Simulation summary

the (010) surface of β-Ga2O3, hydroxylated with 5.8 terminal and 5.8 bridging OH groups per nm², following replacement of 8.7 of these groups per nm² with fluorine atoms (periodic surface cell, 1.37 nm² in area) was studied in r²SCAN+rVV10 (remark: a rebuilt layer, which a real surface needn't reach; from a provisional projection), where its mean F-Ga ICOHP (added F bonded to 1 Ga) equals -7.18 eV and its mean F-Ga bond order ICOBI (added F bonded to 1 Ga) equals 0.67. Within r²SCAN+rVV10, GaN(0001) (initially 0.75 ML NH2 + 0.25 ML NH3 filling the Ga top sites) with 2.9 F atoms per nm² in place of NH2 (periodic surface cell, 1.05 nm² in area) (remark: from a provisional projection; the polar slab has an unscreened field) is found to have a mean F-Ga ICOHP (added F bonded to 1 Ga) of -6.15 eV and a mean F-Ga bond order ICOBI (added F bonded to 1 Ga) of 0.54. a rearranged model of OH-containing a-InGaZnO4 with HF adsorbed at an areal density of 5.2 nm⁻² (periodic surface cell, 1.16 nm² in area) was studied in r²SCAN+rVV10 (remark: a rebuilt layer, which a real surface needn't reach; from a provisional projection; one patch of a glass that a learned potential made), where its mean F-Ga ICOHP (added F bonded to 1 Ga) equals -6.07 eV and its mean F-Ga bond order ICOBI (added F bonded to 1 Ga) equals 0.54.